compound  symmetry  case  method  remark  result
RbNaTiO<sub>3</sub>  Cmcm, orthorhombic  -  HSE06  -  V/N 15.0 Å³ per atom
Sn<sub>3</sub>GeSi<sub>2</sub>  Imm2, orthorhombic  -  PET-OMAD-S (machine-learned potential)  -  θ<sub>D</sub> from the mean sound velocity 250.4 K
CsHF  C2/m  +0.75% uniaxial strain along [100]  CAM-B3LYP  -  calculated direct gap E<sub>g</sub>,dir 10.43 eV
Ta<sub>2</sub>ZnAl  Amm2, orthorhombic  +2% biaxial strain in the (001) plane  PBEsol  without LO-TO splitting  highest optical phonon frequency at Γ 366 cm-1
LaAgZnSb<sub>2</sub>  P3m1, trigonal  -  PET-MAD-S 1.6 (machine-learned potential)  -  lowest optical phonon frequency at Γ (imaginary shown as negative) 49.35 cm-1
YScV<sub>2</sub>O<sub>8</sub>  I-4, tetragonal  -  PBEsol  -  V/N 10.9 Å³ per atom
W<sub>2</sub>AlC  P6<sub>3</sub>/mmc, hexagonal  -0.75% biaxial strain in the (10-10) plane  PBEsol  without LO-TO splitting  highest optical phonon frequency at Γ 709 cm-1
NaInTiF<sub>6</sub>  P312, trigonal  -  r2SCAN  -  cell length a 5.674 Å; theoretical density 3.227 g/cm^3; average nearest-neighbor distance 2.020 Å